B3LYP-D4/C-PCM with no outer waters predicts that [PdBr(H2O)3]⁺ in aqueous solution (sq. planar, 2S + 1 = 1) has a highest harmonic frequency of 3786 cm-1. B3LYP-D4/C-PCM with no outer waters gives [Zn(C6H12NO4)(H2O)2]⁺ in aqueous solution (distorted octahedral, singlet, ligand bound by 2 alcohol OH, 1 amine N and 1 carboxyl O, protonated at coordinated alcohol O ×2; ligand, in any protonation state: bicinate) a highest harmonic frequency of 3828 cm-1. B3LYP-D4/C-PCM with no outer waters gives aqueous-phase [Ba(C3H2O4)(H2O)8] (tricapped trigonal prismatic, singlet, ligand bound by 1 carboxyl O; ligand, in any protonation state: malonate) a highest harmonic frequency of 3850 cm-1. B3LYP-D4/C-PCM with no outer waters predicts that [Mg(C6H4O2)(OH)(H2O)2]- in aqueous media (trigonal bipyramidal, singlet, ligand bound by 2 phenolic O; ligand, in any protonation state: catecholate) has a highest harmonic frequency of 3843 cm-1.